We ran r2SCAN+rVV10 on tetragonal Ca4NTe2 [No. 139] and found that its unscreened plasma energy of free electrons is 2.64 eV, its least unscreened plasma energy over polarisations is 1.39 eV, its lowest plasmon is 1.61 eV, its width of clear window above plasmon is 0.00 eV, its sunlight absorbed by an opaque piece is 70 % and its daylight through a 10 nm film is 91 %.
We ran r²SCAN on Ta2Nb2C3 [C2/m] and found that its unscreened plasma energy of free electrons is 4.27 eV, its least unscreened plasma energy over polarisations is 4.04 eV, its lowest plasmon is 23.48 eV, its sunlight absorbed by an opaque piece is 45 %, its daylight through a 10 nm film is 21 % and its width of hyperbolic range is 0.00 eV.
We ran r²SCAN on cubic SrLaNi4 [No. 216] and found that its unscreened plasma energy of free electrons is 3.12 eV, its lowest plasmon is 9.19 eV, its plasmonic quality −ε1/ε2 at 633 nm is 0.09, its sunlight absorbed by an opaque piece is 41 %, its daylight through a 10 nm film is 26 % and its mean interband ε2 from 800 to 2500 nm is 44.
We ran r²SCAN on tetragonal La2Pd3AuSn4 [No. 115] and found that its unscreened plasma energy of free electrons is 4.84 eV, its least unscreened plasma energy over polarisations is 4.25 eV, its lowest plasmon is 11.80 eV, its plasmonic quality −ε1/ε2 at 633 nm is 0.30, its sunlight absorbed by an opaque piece is 43 % and its daylight through a 10 nm film is 37 %.